Q: What does PET-MAD-S 1.6 (machine-learned potential) give for hexagonal Nb₄InC₂P (P-6m2) (remark: without LO-TO splitting)?
A: The highest-frequency Γ mode without LO–TO splitting is 573 cm⁻¹.

Task: estimate the DFT-r2SCAN result for orthorhombic AgTlTe (Pnma) (remark: without LO-TO splitting).
Answer: highest-frequency Γ mode without LO–TO splitting 127 cm⁻¹

Task: estimate the DFT-r2SCAN result for stannite-type Cu₂HgSiTe₄ (remark: without LO-TO splitting).
Answer: highest-frequency Γ mode without LO–TO splitting 351 cm⁻¹

Task: estimate the DFT-PBEsol result for rhombohedral ordered Mg₀.₅Cd₀.₅Se (R3m) (remark: without LO-TO splitting).
Answer: highest-frequency Γ mode without LO–TO splitting 278 cm⁻¹